{"formula": "Fe3Au8", "sg": "C2/m", "case": "on the lattice of Fe3Pd8", "xc": "PBEsol", "net magnetization [μB/atom]": 0.81}
{"formula": "UCo2Ge2", "sg": "I4/mmm", "xc": "rVV10", "net magnetization [μB/atom]": 0.60}
{"formula": "Ba₃V₂O₆", "sg": "I4/mmm", "xc": "PBEsol", "net magnetization [μB/atom]": 0.29}
{"formula": "FeCuSb₂O₆", "sg": "R3", "xc": "HSE06", "net magnetization [μB/atom]": 0.50}